- Au [Fm-3m], yttrium on a gold site at a coherent twin boundary (CTB) on (111): r2SCAN (VASP) Q_Bader(Y), site nearest the fault plane 1.8 e, d_min(Y–Au) at the site closest to the fault plane 2.955 angstrom, off-site shift Δr(Y) at the site closest to the fault 0.00 angstrom, Bader charge of Y far from the fault 1.8 e, minimum Y–Au distance far from the fault plane 2.948 angstrom, off-center displacement of Y far from the fault 0.00 angstrom
- cubic CaF2, (V_Ca–Y_Ca) defect complex, charge -1, atom: Y with 8 F at 2.18 to 2.32 Å, part of the defect: r²SCAN net Bader charge on Y in the ground state 2.40 e